DFT results

hexagonal intermetallic Ni3HgIn2 (P6/mmm) was studied in r²SCAN, where its compression modulus equals 114 GPa. Within r²SCAN, monoclinic ytterbium tin chloride (YbSnCl4) (P2/m) is found to have a compression modulus of 11 GPa.